{"compound": "Ni3Si (trinickel silicide)", "space_group": "Pm-3m, No. 221", "system": "migration of the Ir interstitial", "method": "r²SCAN", "q_Bader(Ir) at the transition state [e]": -1.42, "local magnetic moment on Ir in the transition state [μ_B]": 0, "saddle-point relaxation volume [Å³]": 28.0, "minimum Ir-Ni distance at the transition state [Å]": 2.21, "minimum Ir-Si distance at the transition state [Å]": 2.24}
{"compound": "an extra Ir atom in amorphous Hf2Si2O5N2", "system": "charge 0, mean over cells", "method": "r²SCAN", "remark": "a learned potential made the glass", "QTAIM charge of Ir at the transition state of migration [e]": -0.03, "total magnetization at the diffusion saddle point [μ_B]": 1, "nearest-neighbor distance of Ir at the transition state of migration [Å]": 2.05, "deformation energy of the glass at the diffusion transition state [eV]": 3.08}
{"compound": "Pd2Si (dipalladium silicide)", "space_group": "P-62m, No. 189", "system": "Ir_Pd defect, most stable of the symmetry-inequivalent sites", "method": "r²SCAN", "Bader charge on Ir [e]": -1.48, "magnetic moment on the Ir atom [μ_B]": 0, "defect relaxation volume [Å³]": 0.1, "shortest iridium-silicon distance [Å]": 2.35, "shortest iridium-palladium distance [Å]": 2.88}